DFT results

r2SCAN+rVV10 predicts that InSe (P3m1) has a volume of 30.6 Å³ per atom.

r2SCAN meta-GGA predicts that orthorhombic PtCu4Zn2 intermetallic (Immm) has a volume of 12.6 Å³ per atom.

r2SCAN+rVV10 gives scheelite-type sodium perrhenate a lowest optical vibration of 82 cm⁻¹, a highest vibration at Γ, with the longitudinal shift of 992 cm⁻¹ and a frequency of Na with the other atoms held of 159 cm⁻¹.

r2SCAN+rVV10 predicts that hexagonal Li5Ir2PdPt2 intermetallic (P-6m2) has a highest plasma frequency of any direction of 8.21 eV and a difference between the highest and the lowest plasma frequency of 7.74 eV.